Computed values

P on Si's site near the interface of nitrided SiO2 on the polar faces of 4H-SiC, 5.8 Å into the 4H-SiC from interface 1, the Si face, (0001), of 4H-SiC against nitrided SiO2
functional: HISS
remark: one site in one model; shallow levels aren't counted
charge state of lowest formation energy for E_F from E_v to E_c of 4H-SiC: 1 e